{"formula": "ScP2O2N3", "sg": "P21/c", "xc": "DFT-r2SCAN", "signed distance to the hull of all other phases (positive above) [meV/atom]": -12}
{"formula": "SnGe2Si", "sg": "I-42d", "xc": "DFT-r2SCAN", "signed distance to the hull of all other phases (positive above) [meV/atom]": 38}